First-principles data

Compound, Space group, Case, Functional, Remark, Result
rock-salt AlAs, Fm-3m, -, SCAN, -, density of states N(E) averaged over approximately EF ± 0.4 eV 0.336 states/eV per atom
Nb4AsP3, Pmm2, "Te substituting for As, 1 in 4", DFT-PBE, -, density of states N(E) averaged over approximately EF ± 0.4 eV 0.293 states/eV per atom
Ti2Mo2CN, I-4m2, "neutral Mo vacancy, 30-atom cell", DFT-PBE, -, density of states N(E) averaged over approximately EF ± 0.4 eV 0.649 states/eV per atom
HgMnO3, Pm-3m, -, PBEsol+U, doubtful, density of states N(E) averaged over approximately EF ± 0.4 eV 0.351 states/eV per atom; spin polarisation in the vicinity of the Fermi level 20.43 %
NaCl-type PaN, -, "Ta atom occupying a Pa lattice site, 1/27 substitution", DFT-PBEsol, -, density of states N(E) averaged over approximately EF ± 0.4 eV 0.829 states/eV per atom
Al3Ni, "Cmmm, orthorhombic", -, DFT-PBEsol, -, density of states N(E) averaged over approximately EF ± 0.4 eV 0.427 states/eV per atom
Al8C3Si3, "P-1, triclinic", "neutral Al monovacancy (site 1 of 4), 28 atoms/cell", DFT-PBEsol, -, density of states N(E) averaged over approximately EF ± 0.4 eV 0.217 states/eV per atom
WHfO5, "Pm, monoclinic", "neutral O monovacancy (site 3 of 5), 28 atoms/cell", DFT-PBE, -, density of states N(E) averaged over approximately EF ± 0.4 eV 0.175 states/eV per atom